Computed values

* LaIrSbO in #129: r²SCAN volume per atom 20 Å³/atom